## a-InGaZnO (In:Ga:Zn = 10:1:1), Ga atom (bonded to 4 O and 1 H; to 5 O without the defect; 1.75 Å from the defect) at an O vacancy holding two H (charge 0; as two H on metals; the missing O was bonded to 2 In, 1 Ga and 1 Zn; nearest metals Ga at 2.2 Å, Zn at 2.2 Å, In at 2.2 Å, In at 2.3 Å and In at 3.6 Å)
HSE06 on r2SCAN geometries results
remark: such values missed their lab check; a learned potential made the glass
⁷¹Ga QCC (C_Q): 14.3 MHz

## non-crystalline InGaZnO4, Ga atom (neighbours O at 1.86, 1.87, 1.99 and 2.02 Å; H at 1.65 Å; nearest metal Zn at 2.93 Å; 1.65 Å from the defect) at an O vacancy holding one H (charge -1; as H on metal; the missing O was bonded to 3 In and 1 Ga; nearest metals Ga at 2.0 Å, Ga at 2.2 Å, In at 2.3 Å, In at 2.3 Å and In at 2.9 Å)
HSE06 on r2SCAN geometries results
remark: such values missed their lab check; a learned potential made the glass; metals trap two of the electrons, and in HSE06 such forms are almost never as stable as charge +1; includes a lasting rearrangement of the glass
⁷¹Ga QCC (C_Q): -24.8 MHz
electric-field-gradient (EFG) asymmetry η: 0.66